DFT results

| Crystal | Symmetry | Case | Functional | Remark | Result |
|---|---|---|---|---|---|
| Mn$_{2}$Ni$_{3}$Au$_{3}$ | No. 47 | - | HSE06 | doubtful | volume 14.9 Å³ per atom |
| C$_{22}$H$_{24}$S$_{2}$ | No. 2 | at a pressure of 2 GPa | LDA | doubtful: the result may owe much to the strain of another method's geometry | hole mass (harmonic mean over directions) 2.276 m_e |
| La$_{2}$AsBi | No. 123 | - | MS1 | - | formation energy -1.33 eV per atom |
| chlorine azide | No. 36 | at a pressure of 2 GPa | r2SCAN+D3(BJ) | - | calculated band gap 2.28 eV |
| C$_{18}$H$_{12}$N$_{4}$ | No. 2 | at a pressure of 0.5 GPa | HSE06+D3(BJ) | - | calculated smallest direct gap 2.120 eV |
| ordered Ba$_{0.5}$Sr$_{0.5}$Cl$_{2}$ | No. 123 | - | HSE06 | - | calculated smallest direct gap 6.485 eV; shear modulus (Hill average) 12.92 GPa; Young's modulus (Hill average) 34.27 GPa; elastic constant C11 49.25 GPa; elastic constant C12 29.53 GPa; elastic constant C13 18.99 GPa |
| Sc$_{5}$Ta$_{4}$S | No. 139 | - | PET-OMat-S (machine-learned potential) | - | bulk modulus 79 GPa |
| FeTi2Ga2 | P4/mbm | - | r2SCAN | doubtful | volume 15.3 Å³ per atom |